bare CoSi$_{2}$(111) slab whose topmost trilayer is Si–Co–Si, surface Si atom (bonded to 3 Co and Si, and to O of the adsorbate; level with the adsorbate-free surface's top heavy atom) beside intact adsorbed CO2, 0.91 nm⁻² coverage by r²SCAN+rVV10 -> shortest bond length Si-Co 2.23 Å, longest bond length Si-Co 2.34 Å, bond length Si-Si 2.59 Å, bond length Si-O (to the adsorbate) 1.80 Å